Calculated properties

Compound  Space group  System  Method  Remark  Conduction band minimum below the vacuum level [eV]
PbSnSTe(010) slab  P2$_{1}$/m  4.3-Å-thick slab  DFT (PBEsol)  -  3.50
Na$_{2}$CN$_{2}$ (sodium carbodiimide)  C2/m  (100) surface plane, 9.5-Å-thick slab  DFT-LDA  -  2.13
Ga$_{3}$N$_{2}$P(100) slab  Imm2  10.2-Å-thick slab  DFT (PBEsol)  -  4.04
arsenopyrite-type FeAsTe(010) slab  -  9.1-Å-thick slab  r2SCAN meta-GGA  -  5.06
ordered Sc$_{0.4}$In$_{0.4}$Ga$_{0.2}$N(110) slab  C2/m  12.1-Å-thick slab  HISS  -  3.00
NiAs-type MgSe  P63/mmc  (11-20) surface, 11.5 Å film  DFT (PBEsol)  -  3.71
KAcSeTe(11-20) slab  R3m  4.6-Å-thick slab  HSE12  -  2.06
CsScCdCl$_{6}$(11-20) slab  P312  6.7-Å-thick slab  HSE06 hybrid DFT  -  3.21
SnGeSTe  Pm  sheet, 1 layer  r2SCAN meta-GGA  doubtful  4.24
CsNa$_{2}$Bi(0001) slab  P-3m1  11.4-Å-thick slab  DFT-LDA  -  1.81
CsGaBr4  Pnma  (100) surface, 12.2 Å film  r2SCAN meta-GGA  -  2.96
MgCd$_{2}$SSe$_{2}$(100) slab  Cmc2$_{1}$  18.9-Å-thick slab  r2SCAN meta-GGA  -  4.20